Calculations on AlSb (F-43m) with C on 3.12% of the Sb sites (5.4×10²⁰ cm⁻³) (periodic array of neutral dopants, at the undoped r2SCAN+rVV10 lattice, no spin-orbit coupling) with TASK on r²SCAN geometries (remark: the same calculation in HSE06 missed its lab check) yield a calculated change in the band gap on doping (between the host-like band edges) of -0.053 eV.

With HSE06 on r²SCAN geometries, we obtain for GaP (F-43m) with Mg on 6.25% of the Ga sites (1.5×10²¹ cm⁻³) (periodic array of neutral dopants, at the undoped r2SCAN lattice, no spin-orbit coupling) (remark: this method missed its lab check) a calculated change in the band gap on doping (between the host-like band edges) of -0.017 eV.

With HSE06 on r²SCAN geometries, we obtain for InAlP2:Cd (P-4m2, 12.5% of Al sites, [Cd] = 1.4×10²¹ cm⁻³) (ordered alloy, periodic array of neutral dopants, at the undoped r2SCAN lattice, no spin-orbit coupling) (remark: this method missed its lab check) a calculated change in the band gap on doping (between the host-like band edges) of -0.014 eV.

With LAK on r²SCAN geometries, we obtain for the P6₃mc phase of ZnO with 1.39% of its zinc atoms replaced by phosphorus (5.9×10²⁰ cm⁻³) (periodic array of neutral dopants, at the undoped r2SCAN lattice, site symmetry 3m, no spin-orbit coupling) (remark: the same calculation in HSE06 missed its lab check) a calculated change in the band gap on doping (between the host-like band edges) of -0.105 eV.

Calculations on the 4H polytype of SiC (P6₃mc) with selenium substituted for 2.78% of its silicon atoms (1.3×10²¹ dopants per cm³) (periodic array of neutral dopants, site beside 4 C (quasi-cubic), at the undoped r2SCAN lattice, site symmetry 3m, no spin-orbit coupling) with LAK on r²SCAN geometries (remark: not checked against measurements; another form is close in energy, and other methods may prefer it; other states lie between the host-like edges) yield a calculated change in the band gap on doping (between the host-like band edges) of -0.074 eV.

Calculations on AlAs (F-43m) with S on 3.12% of the As sites (6.8×10²⁰ cm⁻³) (periodic array of neutral dopants, at the undoped r2SCAN lattice, no spin-orbit coupling) with HSE06 on r²SCAN geometries (remark: this method missed its lab check) yield a calculated change in the band gap on doping (between the host-like band edges) of -0.008 eV.

Calculations on the P6₃mc phase of AlN with 1.39% of its aluminum atoms replaced by carbon (6.7×10²⁰ cm⁻³) (periodic array of neutral dopants, at the undoped r2SCAN lattice, site symmetry m, no spin-orbit coupling) with LAK on r²SCAN geometries (remark: not checked against measurements; another form is close in energy, and other methods may prefer it; other states lie between the host-like edges) yield a calculated change in the band gap on doping (between the host-like band edges) of -0.143 eV.

With DFT (r2SCAN), we obtain for Zn-doped BAs (F-43m, 6.25% of B sites substituted, 2.3×10²¹ cm⁻³) (neutral dopants on a regular lattice, r2SCAN cell of the dopant-free crystal, SOC off) (remark: the same calculation in HSE06 missed its lab check) a calculated change in the band gap on doping (between the host-like band edges) of -0.232 eV.